Calculated properties

[RPBE on rescaled r²SCAN geometries] Cu in Fm-3m, Ti-Cl complex formed by replacing two Cu atoms with one Ti and one Cl, 108-atom host supercell (remark: the same calculation in r2SCAN missed its lab check on indium's pairs in Cu and Ag): E_bind for the most energetically favourable geometry found (positive if bound) = 0.249 eV
[RPBE on r²SCAN+rVV10 geometries] isolated K atom on substrate-free 1H-WSe₂ single layer with a same-side Se vacancy pair on nearest-neighbour sites of the upper face (remark: the same calculation in r2SCAN+rVV10 missed its lab check): binding energy at the most stable site, relative to the free atom (positive = bound) = 1.75 eV, ETS (through-sheet penetration, free atom = 0) = 6.43 eV, relative energy of the deepest site (zero: adatom on pristine sheet) = -1.29 eV, relative energy of the pass-through transition state (zero: adatom on pristine sheet) = 6.89 eV
[RPBE on r²SCAN+rVV10 geometries] one Ir atom on free-standing graphene with a trivacancy (remark: the same calculation in r2SCAN+rVV10 missed its lab check): binding energy at the most stable site, relative to the free atom (positive = bound) = 8.31 eV, relative energy of the deepest site (zero: adatom on pristine sheet) = -7.66 eV
[r²SCAN+rVV10] Fe/1T-PtSe₂ monolayer with one upper-face Se monovacancy (one Fe atom, no substrate) (remark: this method missed its lab check): binding energy at the most stable site, relative to the free atom (positive = bound) = 4.50 eV, energy at the most stable site relative to bulk Fe = 0.38 eV, relative energy of the deepest site (zero: adatom on pristine sheet) = -2.33 eV